- triclinic Cs2SeTe2Tl2 in P-1: PET-OMAD-S (machine-learned potential) volume 42.5 Å3/atom
- monoclinic K2PbSe4Zr in P2/m, substitutional P impurity at the Se site (P(Se)) (6-fold site), site fraction 1/16: DFT-r2SCAN cell length a 7.377 Å, cell length b 4.131 Å, c-axis length 7.899 Å, average distance from the dopant site to its 6 nearest neighbors 3.012 Å, ΔV_atom/V_atom -0.977 %
- tetragonal CuHf3 (110) surface in P4/mmm, thickness t = 4.4 Å: MS-PBEl (remark: doubtful: it includes the strain energy of another functional's geometry) surface energy 1.71 J/m^2
- Li2Ba2ThS5 in C2/m: DFT-HSE06 volume 25.0 Å3/atom
- tetragonal Ni4Sn6Y in I-42m: DFT-r2SCAN average DOS within approximately ±0.4 eV of the Fermi level 0.523 states/eV per atom
- monoclinic Ir6MnTi5 in P2/m: r²SCAN+rVV10 (remark: not the ground state) average DOS within approximately ±0.4 eV of the Fermi level 0.623 states/eV per atom, spin polarisation near the Fermi level -11.92 %, maximum site-projected spin moment 3.977 μ_B
- monoclinic Bi3InS6 in Cm, substitutional P impurity at the S site (P(S)) (site 3 of 6), site fraction 1/18: PET-MAD-S 1.6+D3(BJ) (machine-learned potential) substitutional energy 1.71 eV
- monoclinic F2OSn2 in C2/m, neutral Sn monovacancy (V(Sn)) (3-fold site), 30-atom cell, chemical potentials of the pure elements: MACE-MPA-0 (machine-learned potential) (remark: doubtful: it includes the strain energy of another functional's geometry) E_f 2.73 eV